DFT (r2SCAN) run on Ti₄CN₃ (Pm3̄m, cubic) finished: resistivity rise at 300 K = 0.45 % per K, resistivity at 77 K = 1.2 μΩ cm, resistivity of 8nm wire along best of three axes at 300 K = 23 μΩ cm, current weighted mean free path at 300 K = 4.7 nm, Drude lifetime at 300 K = 6.6 fs, electronic thermal conductivity by Wiedemann Franz at 300 K = 43 W/(m K)
DFT (r2SCAN) run on RbLaO₂ (R3̄m, rhombohedral), 600 K finished: lattice thermal conductivity (a) = 2.5 W/(m K), lattice thermal conductivity (b) = 2.5 W/(m K), lattice thermal conductivity (c) = 1.2 W/(m K)
DFT (r2SCAN) run on PtGeSe (Pca2₁, orthorhombic) (remark: signs depend on the cell's orientation) finished: electrons' part of the Pockels coefficient (r23) = -0.18 pm/V, electrons' part of the Pockels coefficient (r33) = -1.23 pm/V, electrons' part of the Pockels coefficient (r51) = 0.39 pm/V, electrons' part of the Pockels coefficient (r13) = 0.39 pm/V, electrons' part of the Pockels coefficient (r42) = -0.18 pm/V
DFT (r2SCAN) run on KNb3O8 (Cmcm), at 300 K finished: median speed (heat carriers along the best direction) = 2.4 km/s, median lifetime (heat carriers along the best direction) = 2.6 ps
DFT (r2SCAN) run on Sr₂Ir(OH)₈ (P2₁/c, monoclinic) finished: rms displacement at 298 K (O, a) = 0.102 Å, rms displacement at 298 K (O, b) = 0.106 Å, rms displacement at 298 K (O, c) = 0.107 Å, rms displacement at 298 K (H, a) = 0.152 Å, rms displacement at 298 K (H, b) = 0.169 Å, rms displacement at 298 K (H, c) = 0.165 Å
DFT (r2SCAN) run on zirconium oxide sulfide (P2₁3, cubic), 600 K finished: cubic forces at classical thermal displacements percent of harmonic = 19, four phonon percent of heat carrying phonons scattering = 6, tunnelling percent of conductivity = 6
r2SCAN+U run on Mn₂VSbO₆ (P2₁/c, monoclinic), 600 K finished: lattice thermal conductivity = 2.7 W/(m K), isotopically pure lattice thermal conductivity = 2.7 W/(m K), lattice thermal conductivity in 100 nm grains = 2.3 W/(m K), lattice thermal diffusivity = 0.75 mm²/s, isochoric heat capacity = 3.56 MJ/(m³ K), heat capacity weighted anharmonic linewidth percent of frequency = 5.7
DFT (r2SCAN) run on Rb₂W₃O₉(TeO₃) (P31c, trigonal), 300 K finished: frequency below which heat is carried in 100 nm grains (50%) = 64 cm-1, frequency below which heat is carried in 100 nm grains (90%) = 329 cm-1